1. ordered HgS₀.₂Se₀.₈ (space group #160): optB86b-vdW (remark: doubtful: it includes the strain energy of another functional's geometry) ΔEf -0.13 eV per atom
2. Cs1 K1 Se4 Ta1 Tl1 (space group #23): TPSS (remark: doubtful) hole effective mass (harmonic mean over directions) 1.212 m_e